Simulation summary

gas-phase dissociative electron attachment e⁻ + RhCp(CO)(OH2) → Rh(CO)(OH2) + Cp⁻; ωB97M-V//ωB97X-D3(BJ) (remark: not checked against measurements); thermochemical reaction threshold ΔE(0 K) 1.00 eV
wurtzite gallium mononitride (#186), N vacancy, spin magnetic moments of 0 and 1 μB in charge states +3 and +2, respectively; HISS + one-dimensional multiphonon theory with HSE06 coupling (remark: one charge is never the lowest (negative U); other routes probably dominate; the repulsion is overstated; depends on where the coupling is taken; such values missed their lab check badly, and real capture can be far faster); direct multiphonon hole capture cross-section at 300 K, charge state +2 2.8e-21 cm²
reaction SiCl2SiCl3* → SiCl3* + SiCl2* on Si-terminated tetragonal MoSi2(112) precovered with 7.3 N per nm², in-plane cell area 1.24 nm²; harmonic transition-state theory on r²SCAN+rVV10//rev-vdW-DF2 (remark: the same calculation in rev-vdW-DF2 missed its lab check on clean surfaces' barriers; the surface itself rearranges; the layer rearranges into a lower form than its reference; the layer has a lower arrangement that the search missed; may include a further rebuilding of the surface; a lower path, on which other bonds change too, may exist); 300 °C reverse rate constant per site at unit coverages, log10(k/s⁻¹) 0.6
Si(100)(2×1)-Cl, one Cl atop each dimer atom, etch step Cl2(g) → Cl (near the surface, with no covalent bond to it) + Cl (on a further Si), with none of the surface's bonds parted (the first reaction of Cl2 near the Si-Ge back bond of (*Ge)SiCl3; once the site has reacted with 2 Cl2; Ge in place of two of the site's Si neighbours), surface area of 1.18 nm² per cell; rev-vdW-DF2//r²SCAN+rVV10 (remark: r2SCAN+rVV10 missed its lab check on barriers; a higher saddle may lie on the way; another bond may react more easily; includes the strain of a crowded layer); intrinsic activation energy (relative to the adsorbed reactant) 1.11 eV; ETS relative to the separated reactants 0.94 eV; overall activation barrier (maximum energy increase from any state to a subsequent one) 1.14 eV
a parallel bilayer of BN in Ab Bc stacking, at -2% biaxial strain, sites lettered from the bottom, anions in capitals; HSE06 on r²SCAN+rVV10 geometries (remark: not checked against measurements; the conduction edge is a shallow state that may depend on the vacuum's width); zone-center conduction-band minimum (CBM) measured from the upper-surface vacuum level -0.744 eV; layer-projected weight of the conduction band minimum (CBM) on layer 1 from the bottom 44 %; layer-projected weight of the conduction band minimum (CBM) on layer 2 from the bottom 56 %
YNi2Al3 (#191), structure optimized with r2SCAN; r²SCAN + spin-orbit coupling + Boltzmann transport with a constant mean free path (remark: the same calculation in r2SCAN missed its lab check; the mean Hall coefficient's sign depends on the scattering that is assumed); normal Hall coefficient at 295 K (low field along a, negative for n-type conduction) 1.54 ×10⁻¹⁰ m³/C; normal Hall coefficient at 295 K in a weak magnetic field parallel to c (negative for n-type conduction) -10.4 ×10⁻¹⁰ m³/C; orientation-averaged normal Hall coefficient at 295 K (low field, negative for n-type conduction) -2.42 ×10⁻¹⁰ m³/C
Cu (copper) (#225), (243) facet, miscut from (111), without reconstruction; RPBE on rescaled PBEsol geometries (remark: not checked against measurements); surface energy σ 1.26 J/m^2 [measured: Cu (Fm-3m): mean surface energy = 1.67 J/m² (solid-vapour, used for boundary data at 1065 C)]
gaseous InMe2(OiPr), name: isopropoxodimethylindium; binary-encounter-Bethe (BEB) theory on Hartree-Fock orbitals with an ωB97M-V threshold (remark: not checked against measurements); total ionization cross section at an incident electron energy of 10 eV 0.173 Å²; total ionization cross section at an incident electron energy of 12 eV 0.730 Å²; total ionization cross section at an incident electron energy of 15 eV 2.20 Å²; total ionization cross section at an incident electron energy of 20 eV 6.45 Å²; total ionization cross section at an incident electron energy of 30 eV 12.6 Å²; total ionization cross section at an incident electron energy of 50 eV 18.1 Å²
Σ5 (740)/(810) asymmetric tilt grain boundary with a [001] tilt axis in FCC Al; RPBE (remark: the same calculation in r2SCAN missed its lab check); grain boundary energy 0.500 J/m^2
rocksalt magnesium monoxide, substitutional Pb on the Mg site, charge state 0, 1×10²⁰ defects per cm³; HSE06 (partly with r²SCAN force constants) + T-matrix and Boltzmann transport (remark: the same calculation in r2SCAN missed its lab check); lattice thermal conductivity at 300 K with a boundary scattering length of 20 nm 15.5 W m-1 K-1; lattice thermal conductivity at 300 K with a boundary scattering length of 100 nm 22.6 W m-1 K-1; lattice thermal conductivity at 300 K with a boundary scattering length of 1000 nm 28.0 W m-1 K-1
gaseous Ni(EtCp)⁺, triplet, cation of: (ethylcyclopentadienyl)nickel; PBE0-D3(BJ)//ωB97X-D3(BJ) (remark: the singlet is spin-contaminated, so the true gap is probably about twice this; a ground state's spin is unsure); S–T gap E_singlet − E_triplet (without ZPVE) 0.34 eV
polar orthorhombic (space group No. 29) Hf0.5Zr0.5O2 co-substituted with La (12.5% of cation sites) and Ce (6.25% of cation sites) plus compensating O-site vacancies (3.12% of O sites), zero stress, single Hf13Zr13La4Ce2O62 SQS, single domain, axis 1 ∥ long axis, axis 3 ∥ P (fluorite reference); DFT (LDA) (remark: not checked against measurements; the polar phase is strongly distorted); C11 354 GPa; C22 383 GPa; C33 377 GPa; C23 145 GPa; C13 131 GPa; C12 144 GPa
OH-terminated m-HfO2(-111) (terminal OH: 2.3 nm⁻², bridging OH: 2.3 nm⁻²), C atom (in C3H5O2; bonded to 2 O and C) of reacted EtCOOH (split into C3H5O2 (on Hf) and H (on O)), coverage 0.76 × 10¹⁴ cm⁻²; r²SCAN on r²SCAN+rVV10 geometries (remark: other products may be lower); Bader effective charge of carbon in the ground state 1.64 e
isolated Zr⁰–Nb⁰ atom pair, lowest electronic state found, relative to the separated-atom limit; scalar-relativistic ωB97M-V (remark: not checked against measurements); interatomic potential at 0.7 Å 804.9 eV; interatomic potential at 0.8 Å 498.2 eV; interatomic potential at 0.9 Å 308.0 eV; interatomic potential at 1 Å 190.5 eV; interatomic potential at 1.1 Å 117.3 eV; interatomic potential at 1.2 Å 71.87 eV
amorphous In-Zn-O with In:Zn = 1:2, Zn atom (bonded to 4 O; 3.73 Å from the defect) at an O vacancy holding one H (charge -1; as H on metal; the missing O was bonded to 1 In and 2 Zn; nearest metals Zn at 1.8 Å, Zn at 2.0 Å, In at 2.2 Å, In at 3.2 Å and Zn at 3.3 Å); DFT (r2SCAN) (remark: not checked against measurements; a learned potential made the glass; it may ionize in a larger cell; metals trap two of the electrons, and in HSE06 such forms are almost never as stable as charge +1; without the cell's charged background, about 0.2 eV higher per unit of positive charge; with the core hole its sign may differ); ΔEB(Zn 1s, initial state) with respect to the pristine-film Zn average 0.62 eV; initial-state Zn 1s core-level shift (CLS) from the same atom's binding energy in the pristine structure 0.19 eV
non-polar orthorhombic (Pbcn) HfO2 with W on 12.5% of the cation sites and compensating vacancies on 6.25% of the cation sites, stress-free, one quasi-random Hf26W4O64 cell; HSE06 on r²SCAN+rVV10 geometries (remark: not checked against measurements); relative energy with respect to the ferroelectric Pca2_1 phase -54.6 meV per formula unit
amorphous Ga-Zn-O with Ga:Zn = 1:2, 13 O atoms (those within 4 Å of the defect) at an O vacancy holding one H (charge -1; as H on metal; the missing O was bonded to 2 Ga and 1 Zn; nearest metals Zn at 1.6 Å, Ga at 1.8 Å, Zn at 3.0 Å, Ga at 3.2 Å and Zn at 3.3 Å); DFT (r2SCAN) (remark: not checked against measurements; a learned potential made the glass; metals trap two of the electrons, and in HSE06 such forms are almost never as stable as charge +1; without the cell's charged background, about 0.2 eV higher per unit of positive charge); average initial-state O 1s core-level binding energy shift relative to the same atoms in the defect-free structure -0.17 eV
polar orthorhombic (Pca21) ZrO2 with Gd on 12.5% of the cation sites and Nb on 12.5% of the cation sites, stress-free, one quasi-random Zr24Gd4Nb4O64 cell; r²SCAN+rVV10; mean static dielectric constant at fixed strain 28.6; static dielectric constant for E ∥ a (long axis), clamped cell 23.0; b-axis static k value at fixed strain 30.5; static k value along the polar c axis at fixed strain 32.4
amorphous SiO2 with 4.1 Si-CH3 per nm², reaction SiMe3(NMe2) → SiMe3* + NMe2* (opening one of the surface's Si-O bonds; SiMe3(NMe2) = (dimethylamino)trimethylsilane), 1.45 nm² cell; r²SCAN+rVV10 (remark: an unconfirmed saddle; one patch of a glass that a learned potential made; the slab may have a lower form); Si–O separation at the saddle point for the bond that forms 1.71 Å; N–Si separation at the saddle point for the bond that forms 1.77 Å; Si–N separation at the saddle point for the bond that breaks 2.62 Å; O–Si separation at the saddle point for the bond that breaks 2.21 Å; lower limit of the transition-state imaginary frequency 44 cm-1
bare Mo(110) surface, O atom (in C5O5W; bonded to C, and to 2 Mo of the surface) of the adsorbed product of the step W(CO)6 → W(CO)5* + CO*, coverage 0.89 × 10¹⁴ cm⁻²; PBEsol ΔSCF on r²SCAN+rVV10 geometries (remark: its lab check passed, but had no case like this; the product may have lower forms); O 1s binding energy (referenced to the Fermi level, calibrated to one measured line) 531.47 eV
reaction Rh(EtCp)* → Rh(cyclo[C(CHCH3)CHCHCHCH])* + H* on Rh(211); rev-vdW-DF2; transition-state C–H bond length for the bond being broken 1.43 Å; magnitude of the imaginary frequency at the transition state in the rigid-slab approximation 575 cm-1; net Bader charge of the adsorbate at the transition state -0.03 e; ZPE(TS) − ZPE(reactant state) -0.15 eV
reaction RhH(PF3)4(g) → 1/3 Rh2P(s) + 1/3 Rh(s) + 11/3 PF3(g) + HF(g); optB88-vdW//rev-vdW-DF2 (remark: this method missed its lab check, putting depositions too far uphill); reaction energy from total electronic energies 1.60 eV; reaction free energy at 200 °C with each gas at 1 bar -1.26 eV; reaction free energy at 300 °C with each gas at 1 bar -1.81 eV; reaction free energy at 400 °C with each gas at 1 bar -2.35 eV
4H-carborundum (#186), B–vacancy complex (B_{Si}–V_{C}), C on h and Si on k, m = 0 μB at charge +1, m = 1 μB at charge 0, q = +1 in a metastable configuration; hybrid DFT (HSE06) (remark: such barriers missed their lab check, and real ones can be far lower); Marcus barrier for electron capture in charge state +1 0.17 eV; Eb,p (classical, CC diagram, q = 0 before capture) 1.79 eV; Marcus activation energy for hole capture by the defect in charge state 0 1.42 eV
filled skutterudite LaOs4P12 (Im-3), r2SCAN structure; hybrid DFT (HSE06); Sharvin conductance per unit area through the (001) plane 0.161 ×10¹⁵ S/m²; Sharvin conductance per unit area through the (110) plane 0.168 ×10¹⁵ S/m²; Sharvin conductance per unit area through the (111) plane 0.172 ×10¹⁵ S/m²
Ru2Al3 (I4/mmm), Ti on Al's site, the 4e Al site; LAK + defect scattering theory (remark: not checked against measurements); direction-averaged residual resistivity per atomic percent in the dilute limit 12.2 μΩ cm per at.%
gas-phase reaction Si(NH2)4 → Si(NH2)3 + NH2; a collision-limit estimate on CCSD(T)//PBE0-D3(BJ) (remark: not checked against measurements); upper bound on log10(k∞/s⁻¹) at 200 °C -32.6; upper bound on log10(k∞/s⁻¹) at 300 °C -23.5; upper bound on log10(k∞/s⁻¹) at 400 °C -17.1
Hf2Pt3 (#139), structure optimized with r2SCAN; r²SCAN + spin-orbit coupling (remark: the lattice has imaginary phonons at 295 K in one or more functionals); product of bulk resistivity and electron mean free path for current along a, with constant mean free path 11.6 ×10⁻¹⁶ Ω m²; ρ₀λ product along c (constant mean free path approximation) 21.3 ×10⁻¹⁶ Ω m²; product of bulk resistivity and electron mean free path ρ0λ (constant λ, conductivity averaged over directions) 13.6 ×10⁻¹⁶ Ω m²
gas-phase dissociative electron attachment e⁻ + Mo(O)EtCl → Mo(O)Et + Cl⁻; B2GP-PLYP-D3(BJ)//ωB97X-D3(BJ) (remark: not checked against measurements; a ground state's spin is unsure); thermochemical reaction threshold ΔE(0 K) 1.27 eV
the gas-phase abstraction Ru(C6H6)(chd) + CH3 → Ru(cyclo[CH2CHCHCHCHCH])(C6H6) + CH4, chd: 1,3-cyclohexadiene; PW6B95-D3(BJ)//ωB97X-D3(BJ) (remark: the same calculation in ωB97M-V missed its lab check on transition metals' reaction enthalpies); ΔHr(T = 298 K) -92.6 kJ mol⁻¹
hexagonal close-packed zinc metal, J ∥ [11-20] on (0001), single crystal, Fuchs-Sondheimer-type diffuse surfaces with p = 0; r²SCAN + a Boltzmann size-effect model; resistivity at 295 K for a film thickness of 5 nm 12.8 micro-ohm cm; resistivity at 295 K for a film thickness of 10 nm 10.1 micro-ohm cm; resistivity at 295 K for a film thickness of 20 nm 8.56 micro-ohm cm
outward diffusion of B at the Ru/Si-terminated CsCl-type RuSi(110) surface, 1.4 B/nm², most stable site at 2.15–4.3 Å depth → most stable site at depth ≤ 2.15 Å; rev-vdW-DF2 + harmonic transition-state theory (remark: not checked against measurements); log₁₀ rate constant (s⁻¹) at 200 °C -10.4; log₁₀ rate constant (s⁻¹) at 300 °C -6.2; log₁₀ rate constant (s⁻¹) at 400 °C -3.4
formation of [Ru(NH3)(H2O)5]³⁺ from [Ru(H2O)6]³⁺ and NH3 in water with loss of H2O; r²SCAN-D4/SMD//B3LYP-D4 with 12 explicit outer waters (remark: the same calculation in ωB97M-V/SMD missed its lab check; the method's mean absolute error on like measurements is 1.9 log units); binding constant expressed as log10 K at 25 °C 10.0